DFT results

- cubic TiPdPb [F-43m]: GLLB-SC electron effective mass m* 0.76 m_e